{"formula": "Na2BeGeSe3S", "sg": "P1", "xc": "PET-MAD-S 1.6 (machine-learned potential)", "bulk modulus B0 [GPa]": 34}